First-principles data

According to r²SCAN, Cu diffusion by exchange with a vacancy in PtAl$_{2}$ (Fm$\bar{3}$m, No. 225) (substituting for Al, as a complex with a vacant Al site) has a net Bader charge of the Cu atom in the transition state of 0.11 e, a Cu magnetic moment at the saddle point of 0 Bohr magnetons, a defect relaxation volume in the saddle-point configuration of -6.2 Å^3, a shortest Cu–Pt separation in the transition-state geometry of 2.55 Å and a shortest Cu–Al separation in the transition-state geometry of 2.87 Å.
At the r²SCAN level, Sn on Hf's site next to interstitial Cu in monoclinic HfO2 (P21/c) (charge -1, atom: Cu with 3 O at 1.95 to 2.07 Å, 1 Sn at 2.42 Å and 3 Hf at 2.71 to 2.85 Å, part of the defect) shows a ground-state Bader charge of Cu of 0.53 e.
According to r2SCAN on r2SCAN+rVV10 geometries, a surface Cu atom (bonded to 2 H and 9 Cu; 0.1 Å above the adsorbate-free surface's top heavy atom) beside the adsorbed product of the step SiH2* → SiH* + H* (earlier: SiH4 dissociates at its bond to H, then the fragment gives H to the face) on bare Cu(111) surface (1.14 nm⁻² coverage) (remark: the product may have lower forms) has a Bader charge on Cu in the ground state of 0.17 e and a final-state Bader charge of Cu, including the core-hole charge of 0.68 e.
At the r²SCAN level, interstitial Cu at the intrinsic stacking fault on (111) in ZnS (F-43m) (charge +1) shows a Bader charge of Cu at the lowest-energy site in the fault of 0.43 e, a nearest-neighbor distance of Cu at the most stable fault site of 2.248 Å, a Q$_{Bader}$(Cu), far from the fault of 0.48 e and a nearest-neighbor distance of Cu far from the fault of 2.353 Å.
At the r²SCAN level, a $\mathrm{Cu_{i}}$ center in RuSi (Pm$\bar{3}$m, No. 221) shows a q$_{Bader}$(Cu) of -0.85 e, a magnetic moment on the Cu atom of 0 Bohr magnetons, a defect relaxation volume of 22.3 Å^3, a minimum Cu-Si distance of 2.06 Å and a minimum Cu-Ru distance of 2.29 Å.
At the r2SCAN (VASP) level, the Cu interstitial at the (6,2) double Shockley stacking fault on the (0001) plane in SiC (P6$_{3}$mc, No. 186) (4H polytype, Zhdanov notation read towards the Si face, charge state +1) shows a Bader atomic charge of Cu, minimum-energy site close to the fault's middle of 0.3 e and a shortest Cu-C distance on the lowest site near the fault's middle of 1.962 Å.